- GaAl4Sb5 in Imm2, (100) surface, 6.5 Å film: DFT (PBEsol) surface energy 0.64 J/m2
- hexagonal niobium disilicide (0001) surface, film thickness 4.4 Å: DFT (PBEsol) mean distance to the nearest neighbour 2.565 Å, distance between the film's outermost nuclei 2.300 Å, shortest distance between two atoms 2.565 Å
- TiMoC₂ (11-20) surface in R-3m, film thickness 6.1 Å: r2SCAN meta-GGA density of states within about 0.2 eV of the Fermi level 0.490 states/eV per atom
- HgZnSSe in P3m1, (11-20) surface, 8.1 Å film: rSCAN calculated band gap 1.66 eV
- FeWCoNi in Cmme: DFT-LDA net magnetic moment 0.41 μB/atom
- MgCdSe₂ (11-20) surface in P3m1, film thickness 8.6 Å: PBE+D3 (remark: doubtful: it includes the strain energy of another functional's geometry) surface energy 0.47 J/m2
- Na₂GaAlO₄ in Pc, V_Ga⁰ center, 32-site supercell, all Δμ = 0 relative to the elemental phases: SevenNet-l3i5 (machine-learned potential) formation energy 9.59 eV
- Zr2BC in R-3m: PW91 density of states within about 0.4 eV of the Fermi level 0.392 states/eV per atom
- GaPN₂O (010) surface in Cm, film thickness 17.6 Å: DFT-LDA electron affinity 4.68 eV
- Fe₂AlO₄ spinel: DFT (PBEsol) largest spin moment on one atom 3.822 μB
- La4Hf3TiO14 in R-3m: r2SCAN meta-GGA volume 13.8 Å³/atom
- Mg₄ZnO₅ in R-3m, V_Zn⁰ center, periodic cell with 40 atoms: DFT (PBEsol) (remark: doubtful: two programs disagree under PBEsol) net spin moment of the cell 1.998 μB, largest spin moment on one atom 0.202 μB
- Ga₂Al₃As₅ in Cm, Fᵢ⁰ center, 30-site supercell, all Δμ = 0 relative to the elemental phases: DFT (PBEsol) (remark: doubtful) formation energy -2.56 eV
- AuCrS₂ in R-3m, Hᵢ⁰ center, 32-site supercell, all Δμ = 0 relative to the elemental phases: PET-OMat-S (machine-learned potential) formation energy 0.61 eV
- Nb₂SeS₃Br₄ in Cm, ultrathin sheet, 1-layer: r2SCAN+D3(BJ) mean electron effective mass 0.88 m_e
- GeSi3C3Sn in P3m1, neutral Si vacancy (next to 4 C), 32-atom cell, from the pure elements: LAK (remark: doubtful: it includes the strain energy of another functional's geometry) formation energy 3.77 eV